ThTeF2 in Pmmn, orthorhombic by PBEsol (remark: doubtful) -> mean electronic relative permittivity 8.025, long-wavelength refractive index (mean over directions) 2.833
GaCsSe2 in C2/c, monoclinic by r2SCAN -> static dielectric constant 8.2
ordered W0.5Mo0.5Al in Pm, monoclinic by HSE06 -> density of states within about 0.2 eV of the Fermi level 0.404 states/eV per atom
InAl4P3As2 in I-4m2 by GFN1-xTB (tight binding) -> volume 22.6 Å³/atom
Hf2KN3 in P-3m1, trigonal by LDA -> electron effective mass 0.53 m_e
SnPb3S4 in R-3m, rhombohedral, under biaxial strain of +1.2% in the (0001) plane by r2SCAN -> strain normal to the (0001) plane -1.232 %
HgPbMg2Te4 in P3m1, trigonal by PBEsol (remark: without LO-TO splitting) -> highest zone-center phonon 248 cm-1
titanium nitride in P-6m2, hexagonal by HSE06 -> formation energy -1.53 eV/atom [measured: TiN (fcc, Fm-3m): formation enthalpy = -338 kJ/mol]